DFT results

According to PBEsol, a single nickel adatom on iridium (111) subjected to 3% in-plane biaxial compression (remark: not checked against measurements) has a hopping diffusion barrier in the easiest direction of 0.213 eV.